Calculated properties

amorphous-phase InGaZnO₄, O atom (bonded to 3 In and 1 Ga; to 2 In and 1 Ga without the defect; 2.63 Å from the defect) at interstitial H (charge -1; as H on metal; nearest metals In at 1.8 Å, In at 1.8 Å, Ga at 2.7 Å, Ga at 3.1 Å and In at 3.2 Å); LAK on r2SCAN geometries (remark: such values missed their lab check; a learned potential made the glass; usually not the lowest form at this charge); ¹⁷O QCC (C_Q) -1.51 MHz